First-principles data

| compound | space group | system | theory | ionisation energy by G0W0 [eV] | electron affinity by G0W0 at the most stable face [eV] |
|---|---|---|---|---|---|
| NbTi₃Hf₂ZnBiO₁₆ | P1̄, #2 | (221̄) surface | band alignment in G0W0 (on r2SCAN's bands) | 8.24 | 5.30 |